Calculated properties

* Ir2In3 (P-3m1), (10-10) surface: r²SCAN work function 4.18 eV